Crystal	Symmetry	Case	expt.	Functional	Remark	Result
CsCl-type CuZr	-	ε_[110] = +1.6%, uniaxial	unstrained CuZr (amorphous): density = 7.3 g/cm³ (metallic glass)	GGA-PBEsol	-	volumetric mass density 7.660 g/cm^3; avg. NN distance r$_{NN}$ 2.782 Å; d$_{min}$(Zr–first shell) 2.782 Å; d$_{max}$ from Zr to its first coordination shell 2.805 Å
tetragonal AsBrTa$_{4}$	P4mm	-	-	MACE-MPA-0 (machine-learned potential)	without LO-TO splitting	highest Γ-point phonon frequency 150 1/cm